Within r²SCAN with HSE06 band edges, a Nb substitutional on Zr (Nb<sub>Zr</sub>) in Ba<sub>4</sub>Zr<sub>3</sub>O<sub>10</sub> (space group #139) (2a site at x = 0, y = 0, z = 0, growth conditions giving the lowest defect formation energy) (remark: further charges may be stable) is found to have a formation energy (charge +1, Fermi level at VBM) of -3.78 eV, a formation energy (charge -1, Fermi level at VBM) of 4.90 eV and a formation energy (charge -2, Fermi level at VBM) of 9.55 eV.

Within HSE06, Mg vacancy in MgB9N (space group R-3m) (remark: further charges may be stable) is found to have a (1-/2-) CTL above the VBM of 0.89 eV and a (1-/2-) CTL below the CBM of 1.48 eV.